First-principles data

According to HSE06@PBE, the (001) surface of GeSi3O8 in Immm (9.2 Å film) has an electron affinity of 4.91 eV.